Sr6IrZn in C2/m, monoclinic by r2SCAN+rVV10 → 5d orbital population per Ir atom (occupied states) 9.0, occupied Ir 5d band center relative to the Fermi level -1.89 eV, 3d orbital population per Zn atom (occupied states) 10, occupied Zn 3d band center relative to the Fermi level -7.53 eV
Ti3TaIn2 in P-3m1, trigonal by DFT (r2SCAN) → mean atomic volume 18.3 Å3/atom